{"formula": "MgMn3O4", "sg": "Pm-3m", "xc": "r²SCAN+U", "ρ [g/cm^3]": 4.95, "energy relative to the most stable decomposition products [meV per atom]": 26}
{"formula": "Au2GeTe2Se", "sg": "Cmc21", "xc": "r²SCAN+rVV10", "ρ [g/cm^3]": 7.88, "energy relative to the most stable decomposition products [meV per atom]": 161, "cohesive energy [eV/atom]": 3.21, "Fermi-level density of states [per eV per atom]": 0.06}
{"formula": "Y3GaO", "sg": "Cmcm", "xc": "r²SCAN+rVV10", "ρ [g/cm^3]": 5.61, "energy relative to the most stable decomposition products [meV per atom]": 21, "cohesive energy [eV/atom]": 5.40, "Fermi-level density of states [per eV per atom]": 0.49}
{"formula": "ZrMo2O8", "sg": "P-3m1", "xc": "r²SCAN+rVV10", "ρ [g/cm^3]": 4.07, "energy relative to the most stable decomposition products [meV per atom]": 33, "cohesive energy [eV/atom]": 6.24, "observed": "ZrMo2O8 (phase not stated): density 3.9 g/cm³"}
{"formula": "CsHgBrCl2", "sg": "P4/mmm", "xc": "r²SCAN+rVV10", "ρ [g/cm^3]": 5.18, "energy relative to the most stable decomposition products [meV per atom]": 16, "cohesive energy [eV/atom]": 2.51, "Fermi-level density of states [per eV per atom]": 0.07}
{"formula": "LiGdO2", "sg": "Pnma", "xc": "DFT-r2SCAN", "ρ [g/cm^3]": 6.30, "energy relative to the most stable decomposition products [meV per atom]": -1, "cohesive energy [eV/atom]": 5.89}
{"formula": "SrLaMnSbO6", "sg": "Pc", "xc": "r²SCAN+U", "ρ [g/cm^3]": 6.25, "energy relative to the most stable decomposition products [meV per atom]": -23}
{"formula": "Sr6HfO8", "sg": "Fm-3m", "xc": "DFT-r2SCAN", "ρ [g/cm^3]": 5.31, "energy relative to the most stable decomposition products [meV per atom]": 24, "cohesive energy [eV/atom]": 5.83}
{"formula": "GdVF6", "sg": "Fm-3m", "xc": "r²SCAN+U", "ρ [g/cm^3]": 3.72, "energy relative to the most stable decomposition products [meV per atom]": 71}
{"formula": "Zr4ZnGa10Al", "sg": "Pmm2", "xc": "r²SCAN+rVV10", "ρ [g/cm^3]": 7.13, "energy relative to the most stable decomposition products [meV per atom]": 19, "cohesive energy [eV/atom]": 4.26, "Fermi-level density of states [per eV per atom]": 0.22}
{"formula": "Ti4TaAl3", "sg": "I4/mcm", "xc": "DFT-r2SCAN", "ρ [g/cm^3]": 5.55, "energy relative to the most stable decomposition products [meV per atom]": 55, "cohesive energy [eV/atom]": 5.00, "Fermi-level density of states [per eV per atom]": 0.66}
{"formula": "LaZrN2", "sg": "R-3m", "xc": "r²SCAN+rVV10", "ρ [g/cm^3]": 7.38, "energy relative to the most stable decomposition products [meV per atom]": -26, "cohesive energy [eV/atom]": 6.79, "Fermi-level density of states [per eV per atom]": 0.27}
{"formula": "Rb2MgI4", "sg": "I4/mmm", "xc": "r²SCAN+rVV10", "ρ [g/cm^3]": 3.92, "energy relative to the most stable decomposition products [meV per atom]": 38, "cohesive energy [eV/atom]": 2.80}
{"formula": "KGe2VO6", "sg": "C2/c", "xc": "r²SCAN+U", "ρ [g/cm^3]": 4.40, "energy relative to the most stable decomposition products [meV per atom]": 30}
{"formula": "beta-PbO", "sg": "Pbcm", "xc": "rev-vdW-DF2", "ρ [g/cm^3]": 9.33, "energy relative to the most stable decomposition products [meV per atom]": -188, "observed": "density 9.4 g/cm³ (massicot, powder, pigment)"}
{"formula": "Bi3SbTe6", "sg": "R3m", "xc": "r²SCAN+rVV10", "ρ [g/cm^3]": 7.29, "energy relative to the most stable decomposition products [meV per atom]": 0, "cohesive energy [eV/atom]": 2.78}
{"formula": "Nb2PtTe6", "sg": "C2/m", "xc": "vdW-DF-cx", "ρ [g/cm^3]": 8.11, "energy relative to the most stable decomposition products [meV per atom]": 49, "Fermi-level density of states [per eV per atom]": 0.21}
{"formula": "Ti3NbAl2C2", "sg": "P3m1", "xc": "DFT-r2SCAN", "ρ [g/cm^3]": 4.66, "energy relative to the most stable decomposition products [meV per atom]": 7, "cohesive energy [eV/atom]": 6.12, "Fermi-level density of states [per eV per atom]": 0.33}
{"formula": "Mg8Hg24Te32Br", "sg": "R3m", "case": "NM calculation", "xc": "r²SCAN+rVV10", "ρ [g/cm^3]": 6.83, "cohesive energy [eV/atom]": 2.09, "Fermi-level density of states [per eV per atom]": 0.243}
{"formula": "Pt4Ag5", "sg": "I4/mmm", "xc": "DFT-r2SCAN", "ρ [g/cm^3]": 15.01, "energy relative to the most stable decomposition products [meV per atom]": 96, "cohesive energy [eV/atom]": 4.10, "Fermi-level density of states [per eV per atom]": 0.66}
{"formula": "CsGaH3", "sg": "C2/m", "xc": "DFT-r2SCAN", "ρ [g/cm^3]": 3.45, "energy relative to the most stable decomposition products [meV per atom]": 3, "cohesive energy [eV/atom]": 2.40}
{"formula": "BaZn2O3", "sg": "Pna21", "xc": "DFT-r2SCAN", "ρ [g/cm^3]": 5.92, "energy relative to the most stable decomposition products [meV per atom]": 7, "cohesive energy [eV/atom]": 4.30}
{"formula": "ScZr2Sb", "sg": "I-4", "xc": "r²SCAN+rVV10", "ρ [g/cm^3]": 6.28, "energy relative to the most stable decomposition products [meV per atom]": 22, "cohesive energy [eV/atom]": 5.36, "Fermi-level density of states [per eV per atom]": 0.78}
{"formula": "Ag3MgF6", "sg": "P21/c", "xc": "DFT-r2SCAN", "ρ [g/cm^3]": 5.75, "energy relative to the most stable decomposition products [meV per atom]": 28, "cohesive energy [eV/atom]": 3.55}